{"formula": "N monomer on bare AlN(10-10)", "xc": "rev-vdW-DF2", "remark": "the same calculation in r2SCAN+rVV10 missed its lab check on barriers; assumes that the spin changes freely along the path", "Ed (hopping, easiest direction) [eV]": 1.777}